Simulation summary

[AM05] C5 Ge1 Si6 (space group P31m, trigonal) (remark: doubtful: it includes the strain energy of another functional's geometry): alloy formation enthalpy from the P63mc parent compounds SiC and SiGe = 198.1 meV atom⁻¹